Simulation summary

With r²SCAN, we obtain for Au$_4$Sb [#74] an unscreened Drude plasma frequency ħω_p of 5.35 eV, a minimum unscreened plasma energy over polarizations of 4.26 eV, a position of the lowest plasmon resonance of 11.52 eV, a plasmonic quality factor −ε$_1$/ε$_2$ at 633 nm of 0.37, a solar absorptance of an opaque sample of 31 % and a visible light transmission (VLT) through a 10 nm film of 19 %.
With r²SCAN, we obtain for AgMg$_5$ [#155] an unscreened Drude plasma frequency ħω_p of 6.27 eV, a minimum unscreened plasma energy over polarizations of 6.07 eV, a position of the lowest plasmon resonance of 10.76 eV, a plasmonic quality factor −ε$_1$/ε$_2$ at 633 nm of 2.1, a solar absorptance of an opaque sample of 17 % and a visible light transmission (VLT) through a 10 nm film of 18 %.
Calculations on IrFe$_3$ [#166] with r²SCAN yield an unscreened Drude plasma frequency ħω_p of 5.62 eV, a minimum unscreened plasma energy over polarizations of 5.29 eV, a position of the lowest plasmon resonance of 14.29 eV, a plasmonic quality factor −ε$_1$/ε$_2$ at 633 nm of 0.27, a solar absorptance of an opaque sample of 36 % and a visible light transmission (VLT) through a 10 nm film of 23 %.
Calculations on Al$_4$AuPdSr$_2$ [#38] with r²SCAN yield an unscreened Drude plasma frequency ħω_p of 4.32 eV, a minimum unscreened plasma energy over polarizations of 3.64 eV, a position of the lowest plasmon resonance of 12.44 eV, a plasmonic quality factor −ε$_1$/ε$_2$ at 633 nm of 0.31, a solar absorptance of an opaque sample of 42 % and a visible light transmission (VLT) through a 10 nm film of 39 %.
With r²SCAN, we obtain for Zn$_4$YSi$_2$ [#65] an unscreened Drude plasma frequency ħω_p of 5.05 eV, a minimum unscreened plasma energy over polarizations of 4.46 eV, a position of the lowest plasmon resonance of 14.60 eV, a plasmonic quality factor −ε$_1$/ε$_2$ at 633 nm of 0.24, a solar absorptance of an opaque sample of 34 % and a visible light transmission (VLT) through a 10 nm film of 16 %.
With r²SCAN, we obtain for AuRh$_4$La$_2$Sb$_3$ [#115] an unscreened Drude plasma frequency ħω_p of 3.10 eV, a minimum unscreened plasma energy over polarizations of 2.18 eV, a position of the lowest plasmon resonance of 13.41 eV, a solar absorptance of an opaque sample of 47 %, a visible light transmission (VLT) through a 10 nm film of 27 % and a bandwidth of hyperbolic dispersion of 0.00 eV.
With r²SCAN, we obtain for SrCo2Ga [P63/mmc] an unscreened Drude plasma frequency ħω_p of 4.43 eV, a minimum unscreened plasma energy over polarizations of 0.76 eV, a position of the lowest plasmon resonance of 5.82 eV, a plasmonic quality factor −ε$_1$/ε$_2$ at 633 nm of 0.20, a solar absorptance of an opaque sample of 45 % and a visible light transmission (VLT) through a 10 nm film of 36 %.
Calculations on LaSc2S4 [Cmcm] with r²SCAN yield an unscreened Drude plasma frequency ħω_p of 2.33 eV, a minimum unscreened plasma energy over polarizations of 1.53 eV, a position of the lowest plasmon resonance of 1.34 eV, a width of the transparent window on the high-energy side of the plasmon of 0.00 eV, a solar absorptance of an opaque sample of 73 % and a visible light transmission (VLT) through a 10 nm film of 88 %.
With r²SCAN, we obtain for Nb$_2$HfSb [#63] an unscreened Drude plasma frequency ħω_p of 3.41 eV, a minimum unscreened plasma energy over polarizations of 2.50 eV, a position of the lowest plasmon resonance of 19.21 eV, a solar absorptance of an opaque sample of 43 %, a visible light transmission (VLT) through a 10 nm film of 23 % and a bandwidth of hyperbolic dispersion of 0.00 eV.
Calculations on CuSc$_2$N [#63] with r²SCAN yield an unscreened Drude plasma frequency ħω_p of 1.87 eV, a minimum unscreened plasma energy over polarizations of 1.77 eV, a position of the lowest plasmon resonance of 13.52 eV, a solar absorptance of an opaque sample of 54 %, a visible light transmission (VLT) through a 10 nm film of 36 % and a bandwidth of hyperbolic dispersion of 0.00 eV.
Calculations on Ir$_2$FeCr [#123] with r²SCAN yield an unscreened Drude plasma frequency ħω_p of 4.29 eV, a minimum unscreened plasma energy over polarizations of 3.86 eV, a plasmonic quality factor −ε$_1$/ε$_2$ at 633 nm of 0.00, a solar absorptance of an opaque sample of 35 %, a visible light transmission (VLT) through a 10 nm film of 9 % and a bandwidth of hyperbolic dispersion of 0.00 eV.
Calculations on Al$_4$GaIr$_3$La$_2$ [#115] with r²SCAN yield an unscreened Drude plasma frequency ħω_p of 3.98 eV, a minimum unscreened plasma energy over polarizations of 2.66 eV, a position of the lowest plasmon resonance of 14.88 eV, a plasmonic quality factor −ε$_1$/ε$_2$ at 633 nm of 0.16, a solar absorptance of an opaque sample of 40 % and a visible light transmission (VLT) through a 10 nm film of 26 %.
Calculations on TiZn2In [P4/mmm] with r²SCAN yield an unscreened Drude plasma frequency ħω_p of 4.46 eV, a minimum unscreened plasma energy over polarizations of 4.40 eV, a position of the lowest plasmon resonance of 13.44 eV, a solar absorptance of an opaque sample of 50 %, a visible light transmission (VLT) through a 10 nm film of 26 % and a bandwidth of hyperbolic dispersion of 0.00 eV.
With r²SCAN, we obtain for CmPt$_2$ [#227] an unscreened Drude plasma frequency ħω_p of 3.14 eV, a minimum unscreened plasma energy over polarizations of 3.01 eV, a position of the lowest plasmon resonance of 13.71 eV, a solar absorptance of an opaque sample of 42 %, a visible light transmission (VLT) through a 10 nm film of 19 % and an average imaginary part of the interband relative permittivity (800–2500 nm) of 40.
Calculations on AgBa$_4$Te$_3$ [#47] with r2SCAN+rVV10 yield an unscreened Drude plasma frequency ħω_p of 1.73 eV, a minimum unscreened plasma energy over polarizations of 1.44 eV, a position of the lowest plasmon resonance of 0.92 eV, a width of the transparent window on the high-energy side of the plasmon of 1.41 eV, a solar absorptance of an opaque sample of 78 % and a visible light transmission (VLT) through a 10 nm film of 76 %.
With r²SCAN, we obtain for Ta$_8$N [#136] an unscreened Drude plasma frequency ħω_p of 4.66 eV, a minimum unscreened plasma energy over polarizations of 3.84 eV, a position of the lowest plasmon resonance of 21.98 eV, a plasmonic quality factor −ε$_1$/ε$_2$ at 633 nm of 0.01, a solar absorptance of an opaque sample of 41 % and a visible light transmission (VLT) through a 10 nm film of 23 %.
Calculations on platinum digermanide (PtGe$_2$) [#2] with r²SCAN yield an unscreened Drude plasma frequency ħω_p of 4.53 eV, a minimum unscreened plasma energy over polarizations of 3.24 eV, a position of the lowest plasmon resonance of 18.39 eV, a solar absorptance of an opaque sample of 43 %, a visible light transmission (VLT) through a 10 nm film of 21 % and a bandwidth of hyperbolic dispersion of 0.00 eV.
Calculations on GaTa$_4$C$_2$P [#187] with r²SCAN yield an unscreened Drude plasma frequency ħω_p of 4.72 eV, a minimum unscreened plasma energy over polarizations of 2.79 eV, a position of the lowest plasmon resonance of 21.79 eV, a solar absorptance of an opaque sample of 44 %, a visible light transmission (VLT) through a 10 nm film of 26 % and a bandwidth of hyperbolic dispersion of 0.00 eV.
Calculations on Bi$_2$Pd$_9$Hf [#123] with r²SCAN yield an unscreened Drude plasma frequency ħω_p of 3.26 eV, a minimum unscreened plasma energy over polarizations of 2.35 eV, a solar absorptance of an opaque sample of 41 %, a visible light transmission (VLT) through a 10 nm film of 16 %, a bandwidth of hyperbolic dispersion of 0.00 eV and an average imaginary part of the interband relative permittivity (800–2500 nm) of 36.
With r²SCAN, we obtain for Al$_2$Ag$_9$Ca$_3$ [#71] an unscreened Drude plasma frequency ħω_p of 4.65 eV, a minimum unscreened plasma energy over polarizations of 3.93 eV, a position of the lowest plasmon resonance of 8.39 eV, a plasmonic quality factor −ε$_1$/ε$_2$ at 633 nm of 1.5, a solar absorptance of an opaque sample of 21 % and a visible light transmission (VLT) through a 10 nm film of 36 %.
Calculations on Pt$_2$Mg$_9$Ca [#141] with r²SCAN yield an unscreened Drude plasma frequency ħω_p of 3.74 eV, a minimum unscreened plasma energy over polarizations of 3.48 eV, a position of the lowest plasmon resonance of 10.93 eV, a plasmonic quality factor −ε$_1$/ε$_2$ at 633 nm of 1.2, a solar absorptance of an opaque sample of 23 % and a visible light transmission (VLT) through a 10 nm film of 32 %.
With r2SCAN+rVV10, we obtain for GaLa$_4$PS$_2$ [#10] an unscreened Drude plasma frequency ħω_p of 2.09 eV, a minimum unscreened plasma energy over polarizations of 2.00 eV, a position of the lowest plasmon resonance of 11.75 eV, a solar absorptance of an opaque sample of 59 %, a visible light transmission (VLT) through a 10 nm film of 56 % and a bandwidth of hyperbolic dispersion of 0.00 eV.
Calculations on Ni$_3$MgSc$_2$ [#123] with r²SCAN yield an unscreened Drude plasma frequency ħω_p of 5.77 eV, a minimum unscreened plasma energy over polarizations of 5.52 eV, a position of the lowest plasmon resonance of 13.31 eV, a plasmonic quality factor −ε$_1$/ε$_2$ at 633 nm of 0.29, a solar absorptance of an opaque sample of 39 % and a visible light transmission (VLT) through a 10 nm film of 43 %.
Calculations on PtRh$_2$Y [#166] with r²SCAN yield an unscreened Drude plasma frequency ħω_p of 3.41 eV, a minimum unscreened plasma energy over polarizations of 3.32 eV, a position of the lowest plasmon resonance of 9.85 eV, a plasmonic quality factor −ε$_1$/ε$_2$ at 633 nm of 0.32, a solar absorptance of an opaque sample of 33 % and a visible light transmission (VLT) through a 10 nm film of 19 %.